First-principles data

1. ScGaAlInN4 [Pm]: DFT (LDA) (remark: doubtful: it includes the strain energy of another functional's geometry) formation energy referenced to the Pm phases of ScGaAl2N4 and ScGaIn2N4 40.90 meV/atom